r2SCAN+rVV10 predicts that tetragonal Li2CdSnSe4(0 0 1) (No. 121) has an ionization potential of 5.10 eV.